Compound; Space group; Case; Theory; Calculated band gap [eV]
cubic NbCoNiAl; P-43m; -; MS-B86bl; 0.0
tetragonal SrMgAg5; I-4m2; -; AM05; 0.0
monoclinic NbWGe2Si2; C2/m; under biaxial strain of +0.8% in the (001) plane; DFT-PBEsol; 0.0
Ba2ScC4; I4/mmm; -; TM; 0.0
MgHg3S2Se2; Fmm2; on the lattice of MgCd3S2Se2; DFT-HSE06; 1.0
FeAg12In3; P4/mmm; -; DFT-HSE06; 0.0
tetragonal SnPtO4; I4_1md; -; DFT-HSE06; 2.6
rhombohedral BiSnPS6; R3; +3% equibiaxial strain in (0001), other strain components zero; r2SCAN+rVV10; 0.8
tetragonal RbAg2PS4; I-42m; at the lattice parameters of KAg2PS4; HSE06@PBE; 2.4
rhombohedral Sn7Ge2Si5; R3m; -; DFT-r2SCAN; 0.0
trigonal Zr3PtS6Se2; P3m1; -4.5% equibiaxial strain in (0001), other strain components zero; HSE06+D3; 0.5
monoclinic CsRbK2Pt2Te4; C2; under biaxial strain of -1% in the (010) plane; DD-r2SCANH+SOC; 1.9